ferroelectric LiTaO$_{3}$, (10-10)-plane biaxial strain: +0.8% by DFT-r2SCAN → static dielectric constant 37.7 [lab value: unstrained LiTaO3 (R3c): static permittivity 43 (300 K, at 1 MHz)]
ordered Rb$_{1.5}$K$_{1.5}$TeF [Fmmm] by DFT-r2SCAN → formation energy -1.92 eV/atom